Ti₄MoSb (P3m1) / r2SCAN / ΔHf -0.28 eV atom⁻¹
BeGeN₂ (Pmc2₁) / r2SCAN / ΔHf -0.77 eV atom⁻¹
Ba₂LaNbO₆ (C2/m) / r2SCAN / ΔHf -3.30 eV atom⁻¹
Li₂Al₅H (I4mm) / r2SCAN / ΔHf -0.09 eV atom⁻¹
ZrCuSiP (P4/nmm) / r2SCAN / ΔHf -0.79 eV atom⁻¹
ScOsB2 (Pnma) / r2SCAN / ΔHf -0.74 eV atom⁻¹
Ag2GaBSe4 (I-4) / r2SCAN+rVV10 / ΔHf -0.32 eV atom⁻¹
Ca2ScN2 (P-3m1) / PBEsol / ΔHf -1.25 eV atom⁻¹